Calculated properties

Within r²SCAN with semicore states, an O atom (bonded to 2 In and 1 Ga at 1.85 to 2.13 Å) in amorphous 3:1:1 indium-gallium-zinc oxide (defect-free, melt-quenched sample 5) (remark: such values missed their lab check; a learned potential made the glass; the sign means little, as η is near 1) is found to have an oxygen-17 quadrupolar coupling C_Q of -3.57 MHz.
Within HSE06 on r²SCAN geometries, an O atom (bonded to 1 In and 2 Ga; 3.99 Å from the defect) at an O vacancy (charge +2; the missing O was bonded to 3 Ga; nearest metals Ga at 1.9 Å, Ga at 2.1 Å, Ga at 2.4 Å, Ga at 3.1 Å and In at 3.3 Å) in amorphous oxide of In and Ga in the atomic ratio 1:2 (remark: such values missed their lab check; a learned potential made the glass) is found to have an oxygen-17 quadrupolar coupling C_Q of 5.19 MHz.
An O atom (bonded to 2 Ga and 1 Zn; 2.81 Å from the defect) at interstitial H (charge -1; as H on metal; nearest metals Zn at 1.6 Å, Zn at 1.8 Å, Ga at 3.1 Å, Ga at 3.2 Å and Zn at 3.3 Å) in amorphous oxide of Ga and Zn in the atomic ratio 1:1 was studied in LAK on r²SCAN geometries (remark: such values missed their lab check; a learned potential made the glass; usually not the lowest form at this charge), where its oxygen-17 quadrupolar coupling C_Q equals 5.52 MHz.
Within r2SCAN, an O atom (bonded to 2 In, 1 Ga and 1 Zn; 2.79 Å from the defect) at an O vacancy with one H 3.7 Å away (charge -1; as H on metal; the missing O was bonded to 1 In, 1 Ga and 1 Zn; the metals nearest to the vacant site are In at 2.2 Å, In at 2.6 Å, Ga at 3.3 Å, Zn at 3.6 Å and Ga at 3.8 Å) in amorphous 2:1:1 indium-gallium-zinc oxide (remark: such values missed their lab check; a learned potential made the glass; it may ionize in a larger cell; metals trap two of the electrons, and in HSE06 such forms are almost never as stable as charge +1; includes a lasting rearrangement of the glass) is found to have an oxygen-17 quadrupolar coupling C_Q of -1.11 MHz and an electric field gradient asymmetry parameter of 0.58.
An O atom (bonded to 3 Ga; 3.58 Å from the defect) at an O vacancy (charge +2; the missing O was bonded to 3 Ga; nearest metals Ga at 1.7 Å, Ga at 2.1 Å, Ga at 2.8 Å, Ga at 3.1 Å and Ga at 3.6 Å) in Ga<sub>2</sub>O<sub>3</sub> in the amorphous phase was studied in r2SCAN (remark: such values missed their lab check; a learned potential made the glass; includes a lasting rearrangement of the glass), where its oxygen-17 quadrupolar coupling C_Q equals 5.89 MHz and its electric field gradient asymmetry parameter equals 0.47.
An O atom (bonded to 1 In, 1 Ga and 2 Zn; 2.10 Å from the defect) at an O vacancy with one H 4.3 Å away (charge +1; as H on metal; the missing O was bonded to 3 Ga and 1 Zn; the metals nearest to the vacant site are Ga at 2.1 Å, Zn at 2.2 Å, Ga at 2.4 Å, Ga at 2.5 Å and Ga at 3.1 Å) in a-InGaZnO<sub>4</sub> at a low density of 5.53 g/cm³ was studied in HSE06 on r²SCAN geometries (remark: such values missed their lab check; a learned potential made the glass; the structure isn't a minimum in HSE06), where its oxygen-17 quadrupolar coupling C_Q equals -2.08 MHz.
An O atom (bonded to 1 In and 3 Zn; 2.16 Å from the defect) at an O vacancy (charge +2; the missing O was bonded to 3 In and 1 Zn; nearest metals In at 2.2 Å, Zn at 2.4 Å, In at 2.4 Å, In at 2.5 Å and Zn at 2.8 Å) in amorphous 2:1:3 indium-gallium-zinc oxide was studied in HSE06 on r²SCAN geometries (remark: such values missed their lab check; a learned potential made the glass), where its oxygen-17 quadrupolar coupling C_Q equals 2.26 MHz.
An O atom (neighbours Zn at 1.89 Å (which has 3 O), Zn at 2.07 Å (4 O), In at 2.17 Å (6 O), In at 2.26 Å (5 O); 2.56 Å from the defect) at an O vacancy (charge +2; the missing O was bonded to 1 In and 3 Zn; nearest metals Zn at 2.2 Å, Zn at 2.2 Å, In at 2.6 Å, Zn at 2.6 Å and Zn at 3.5 Å) in amorphous oxide of In and Zn in the atomic ratio 1:3 was studied in r2SCAN (remark: such values missed their lab check; a learned potential made the glass), where its oxygen-17 quadrupolar coupling C_Q equals -3.25 MHz and its electric field gradient asymmetry parameter equals 0.45.
An O atom (bonded to 2 Ga and 1 Zn; 2.33 Å from the defect) at an O vacancy (charge +2; the missing O was bonded to 3 Ga; nearest metals Ga at 1.7 Å, Ga at 1.9 Å, Ga at 2.5 Å, Ga at 3.3 Å and Zn at 3.3 Å) in amorphous oxide of Ga and Zn in the atomic ratio 2:1 was studied in HSE06 on r²SCAN geometries (remark: such values missed their lab check; a learned potential made the glass; includes a lasting rearrangement of the glass), where its oxygen-17 quadrupolar coupling C_Q equals -4.40 MHz.
Within LAK on r²SCAN geometries, an O atom (bonded to 2 In and 1 Ga at 1.80 to 2.14 Å) in amorphous 2:3:1 indium-gallium-zinc oxide (defect-free, melt-quenched sample 6) (remark: such values missed their lab check; a learned potential made the glass) is found to have an oxygen-17 quadrupolar coupling C_Q of 4.55 MHz.
An O atom (bonded to 1 In, 1 Ga and 2 Zn; 2.59 Å from the defect) at interstitial H (charge -1; as a hydroxyl; nearest metals Zn at 2.2 Å, In at 2.4 Å, Zn at 2.4 Å, Zn at 2.7 Å and Zn at 3.0 Å) in amorphous 1:1:2 indium-gallium-zinc oxide was studied in r2SCAN (remark: such values missed their lab check; a learned potential made the glass; it may ionize in a larger cell; metals trap two of the electrons, and in HSE06 such forms are almost never as stable as charge +1), where its oxygen-17 quadrupolar coupling C_Q equals 3.72 MHz and its electric field gradient asymmetry parameter equals 0.34.
Within HSE06 on r²SCAN geometries, an O atom (bonded to 3 In and 1 Zn; 2.82 Å from the defect) at an O vacancy holding one H (charge -1; as H on metal; the missing O was bonded to 3 In; nearest metals In at 1.9 Å, In at 2.0 Å, In at 2.7 Å, Zn at 3.0 Å and Zn at 3.1 Å) in amorphous oxide of In and Zn in the atomic ratio 2:1 (remark: such values missed their lab check; a learned potential made the glass; it may ionize in a larger cell; metals trap two of the electrons, and in HSE06 such forms are almost never as stable as charge +1) is found to have an oxygen-17 quadrupolar coupling C_Q of 2.31 MHz.